Calculated properties

SrBiCuS2Se (Cmcm, No. 63); PBEsol; ΔHf -0.90 eV per atom
Pt2AuZn7 (P3m1, No. 156); r²SCAN+D3(BJ)-ATM+SOC (remark: doubtful: it includes the strain energy of another functional's geometry); ΔHf -0.28 eV per atom
ScTi3Co16Au4 (P-43m, No. 215); PBEsol; ΔHf -0.17 eV per atom
Ti2WNi (P4/mmm, No. 123); LDA (remark: doubtful: it includes the strain energy of another functional's geometry); ΔHf -0.22 eV per atom
KTlCdSnTe4 (I222, No. 23); HSE06; ΔHf -0.58 eV per atom
Gd2Ge2O7 (C2/m, No. 12); SCAN+rVV10 (remark: doubtful: it includes the strain energy of another functional's geometry); ΔHf -2.83 eV per atom
SrY4Rh5 (P4/mmm, No. 123); MACE-MPA-0 (machine-learned potential); ΔHf -0.72 eV per atom
V3W5 (P4/mmm, No. 123); GAM (remark: doubtful: it includes the strain energy of another functional's geometry); ΔHf -0.05 eV per atom
Na2AlGaP2H2 (Cm); PBEsol+D3 (remark: doubtful: it includes the strain energy of another functional's geometry); ΔHf -0.47 eV per atom
CoSi (C2/m, No. 12); r2SCAN; ΔHf -0.37 eV per atom; vs experiment: CoSi (FeSi type, P213): formation enthalpy = -24 kcal/mol
Ge5Si4C (R3m); r2SCAN; ΔHf 0.27 eV per atom
Hf8Ni4As3P (Cm, No. 8); PBEsol; ΔHf -0.89 eV per atom